With GGA-PBEsol, we obtain for MgInAl intermetallic (#129) (remark: doubtful) a density of states within about 0.4 eV of the Fermi level of 0.476 states/eV per atom.
Calculations on a neutral Rh-site vacancy (site 1 of 2) in Rh2Pt intermetallic (#62) (24-atom host supercell) with r2SCAN+SOC yield a density of states within about 0.4 eV of the Fermi level of 1.434 states/eV per atom.
With optB88-vdW, we obtain for the ytterbium ruthenium phosphide YbRu2P2 (#139) a density of states within about 0.4 eV of the Fermi level of 0.327 states/eV per atom.
With optB88-vdW, we obtain for Cd substituting for Fe (site 2 of 2) in 6H-BaFeO3 (P63/mmc) (1 in 6) a density of states within about 0.4 eV of the Fermi level of 0.282 states/eV per atom, a spin polarisation near the Fermi level of -34.26 %, a net spin moment of the cell of 17.2 μB and a largest spin moment on one atom of 3.614 μB.
With HSE, we obtain for the neutral H interstitial in Mo2CSi (#187) (36-atom host supercell) a density of states within about 0.4 eV of the Fermi level of 0.300 states/eV per atom.
Calculations on a neutral Nb-site vacancy in niobium cobalt phosphide NbCoP (#157) (27-atom host supercell) with HSE yield a density of states within about 0.4 eV of the Fermi level of 0.440 states/eV per atom.
Calculations on a neutral Ru-site vacancy (next to 6 Ru and 8 Ta) in Ta2Ru3 intermetallic (#139) (25-atom host supercell) with revTPSS yield a density of states within about 0.4 eV of the Fermi level of 0.636 states/eV per atom.
With GGA-PBEsol, we obtain for a neutral Cr-site vacancy (14-fold site) in V2Cr3 intermetallic (#139) (25-atom host supercell) a density of states within about 0.4 eV of the Fermi level of 0.919 states/eV per atom.
With HSEsol, we obtain for Zr3Mo3N4 (R32) a density of states within about 0.4 eV of the Fermi level of 0.364 states/eV per atom.
With HSEsol, we obtain for the aluminum zirconium carbide Al4Zr2C5 (#12) a density of states within about 0.4 eV of the Fermi level of 0.109 states/eV per atom.
Calculations on V substituting for Sn in A15 Nb3Sn (Pm-3n) (1 in 8) with SCAN+rVV10 yield a density of states within about 0.4 eV of the Fermi level of 1.008 states/eV per atom.
Calculations on a neutral Ga-site vacancy (14-fold site) in RuRh2Ga3 intermetallic (#123) (24-atom host supercell) with TM yield a density of states within about 0.4 eV of the Fermi level of 0.508 states/eV per atom.
With r²SCAN, we obtain for As substituting for P in Rh4SiP (R-3m) (1 in 4) a density of states within about 0.4 eV of the Fermi level of 0.511 states/eV per atom.
Calculations on a substitutional As impurity at the P site (site 2 of 2) in Y6P3TeSe2 (#2) (1/9 substitution) with GGA-PBEsol yield a density of states within about 0.4 eV of the Fermi level of 0.319 states/eV per atom.
With HSE12, we obtain for MgYSc2Zn4 (R-3m) a density of states within about 0.4 eV of the Fermi level of 0.467 states/eV per atom.
With r²SCAN, we obtain for Sr2Au3 intermetallic (#63) a density of states within about 0.4 eV of the Fermi level of 0.399 states/eV per atom.